First-principles data

(11-20) trigonal AgZnGa surface [P3m1], 7.3 Å thick layer / PET-OMat-S (machine-learned potential) / surface energy 0.61 J m⁻²